Compound; Symmetry; Case; Theory; Remark; Result
AgIr2Mg6; P-3m1, no. 164; (11-20) face, thickness t = 9.1 Å; HISS; -; D(E) averaged from about 0.2 eV below to about 0.2 eV above EF 0.381 states/eV per atom
ordered In0.5Al0.5P; I-42d, no. 122; (110) face, thickness t = 4.0 Å; WC; -; E_vac − E_VBM 5.70 eV
CuAgScY; P4mm, no. 99; neutral Y-on-Sc antisite, simulation box of 32 atoms; DFT (r2SCAN); -; "mean outward NN displacement Δr around the defect 0.093 Å; greatest distance moved by any host atom 0.134 Å"
NiVNb; Amm2, no. 38; Zr atom occupying a vanadium lattice site (site 1 of 3), 1 of 12 replaced; DFT-PBEsol; -; D(E) averaged from about 0.4 eV below to about 0.4 eV above EF 1.145 states/eV per atom
Sc5CoAg4; P4/mmm; (110) surface, 6.9 Å film; hybrid DFT (HSE06); doubtful; magnetic moment per atom 0.03 μ_B/atom
Cu6PdPt; P4/mmm, no. 123; neutral Pd-on-Cu antisite (next to 8 Cu, 2 Pd and 2 Pt), simulation box of 32 atoms; DFT (r2SCAN); -; "mean outward NN displacement Δr around the defect 0.034 Å; greatest distance moved by any host atom 0.078 Å"
ordered Cs0.4Li0.6I; C2/m, no. 12; Te atom occupying an I lattice site (3-fold site), 10% Te substitution; EV93; -; "total magnetization of the cell 1.003 μ_B; highest spin moment of any atom 0.446 μ_B"
Ti5Se4; I4/m, no. 87; Bi atom occupying a Ti lattice site (7-fold site), 6.67% Bi substitution; DFT (r2SCAN); -; "cell parameter along the c axis 3.539 Å; average distance from the impurity site to the 7 nearest atoms 2.899 Å; lattice volume change on a per-atom basis 4.146 %"
AgRhBa2N; P4/mmm, no. 123; O atom occupying a N lattice site, 1 of 6 replaced; DFT-PBEsol; -; substitution energy -2.36 eV
ScRbGeCl6; P312, no. 149; (11-20) face, thickness t = 13.3 Å; DFT (r2SCAN); -; "mean nearest-neighbour distance 2.513 Å; slab thickness between the outermost nuclei 12.71 Å; shortest interatomic contact 2.274 Å"
Pd6Cu2Ge; C2/m; -; optB86b-vdW; -; D(E) averaged from about 0.2 eV below to about 0.2 eV above EF 0.473 states/eV per atom
SnS; P21/m, no. 11; P atom occupying a S lattice site, 1 of 16 replaced; optB86b-vdW; -; theoretical electronic gap between occupied and empty levels 0.000 eV
Ge7S3SeTe3; P1, no. 1; Sn atom occupying a Ge lattice site (site 3 of 7), 1 of 14 replaced; DFT-PBEsol; -; substitution energy -0.03 eV
Y2Co12P7; P-6; -; hybrid DFT (HSE06); -; highest spin moment of any atom 1.545 μ_B
VMoTa4C6; C2/m, no. 12; (100) face, thickness t = 9.3 Å; hybrid DFT (HSE06); -; theoretical bandgap 0.00 eV
TeSe2; C2/m, no. 12; two-dimensional crystal, thickness of 4 layers; rVV10; -; directionally averaged hole effective mass (harmonic mean) 0.160 m₀
InTlB2O6; R-3, no. 148; -; MACE-MPA-0 (machine-learned potential); -; ΔEf -1.96 eV per atom
CuFrO; Cmcm, no. 63; (100) face, thickness t = 6.1 Å; hybrid DFT (HSE06); -; E_vac − E_VBM 2.61 eV
CuNi; I41/amd, no. 141; (001) face, thickness t = 15.7 Å; hybrid DFT (HSE06); doubtful; work function φ 4.06 eV
CuCNS; P63mc, no. 186; Hf atom occupying a Cu lattice site, 1 of 8 replaced; DFT-PBEsol; -; "total magnetization of the cell 2.998 μ_B; highest spin moment of any atom 0.483 μ_B"
GaCu4Y; Cmmm, no. 65; In atom occupying a Ga lattice site, 1 of 6 replaced; DFT-PBEsol; -; D(E) averaged from about 0.4 eV below to about 0.4 eV above EF 0.491 states/eV per atom
Hf9In2Ga25; C2/m; close pair; DFT-PBEsol; -; "D(E) averaged from about 0.4 eV below to about 0.4 eV above EF 0.277 states/eV per atom; pair association energy (negative favors association) -0.006 eV"
AuHf4SiC2; Amm2, no. 38; -; PET-OMat-S (machine-learned potential); -; mean atomic volume 16.1 Å³/atom
scheelite-type CrErO4; -; (001) face, thickness t = 5.6 Å; hybrid DFT (HSE06); -; highest spin moment of any atom 2.978 μ_B
ZnTiHfN; Cmcm, no. 63; -; SOGGA11; -; mean atomic volume 14.3 Å³/atom
β-MoB2; R-3m; Mg substituting for Mo, 1 in 8; DFT (r2SCAN); -; substitution energy 1.53 eV
Pd2Cu7; P-31m; -; BEEF-vdW; -; D(E) averaged from about 0.2 eV below to about 0.2 eV above EF 0.351 states/eV per atom
CoTi3; Imm2, no. 44; (100) face, thickness t = 8.6 Å; DFT (r2SCAN); -; D(E) averaged from about 0.2 eV below to about 0.2 eV above EF 1.297 states/eV per atom
ZnCd4SeTe4; I-4m2, no. 119; neutral Te-on-Cd antisite (next to 2 Se and 2 Te), simulation box of 30 atoms; r2SCANh; -; "theoretical maximum bandgap in the neighbourhood of the Fermi energy 0.854 eV; theoretical electronic gap between occupied and empty levels 0.854 eV; total magnetization of the cell 2 μ_B; highest spin moment of any atom 0.690 μ_B"
Zn3S2Te; R3m, no. 160; neutral vacant Te site, 24-atom cell, chemical potentials of the pure elements; DFT-PBEsol; -; E_form 2.15 eV
In2Ir2Sr; I4/mmm, no. 139; (100) face, thickness t = 9.0 Å; hybrid DFT (HSE06); -; theoretical bandgap 0.00 eV
NiBiTe; P3m1; (11-20) surface, 4.0 Å film; DFT (r2SCAN); doubtful; D(E) averaged from about 0.2 eV below to about 0.2 eV above EF 0.847 states/eV per atom